DFT results

Compound & Space group & Case & Method & Distance from the Li atom to its nearest neighbour, Te (charge 0) [Å] & Displacement of the Li atom from the lattice site (charge 0) [Å] & Distance from the Li atom to its nearest neighbour, Te (charge -1) [Å] & Displacement of the Li atom from the lattice site (charge -1) [Å] & Distance from the Li atom to its nearest neighbour, Te (charge -2) [Å] & Displacement of the Li atom from the lattice site (charge -2) [Å] \\
\hline
2H-MoTe2 & P63/mmc, no. 194 & substitutional lithium impurity at the molybdenum site (Li_Mo) & hybrid DFT (HSE06) & 2.68 & 0.57 & 2.66 & 0.55 & 2.70 & 0.31 \\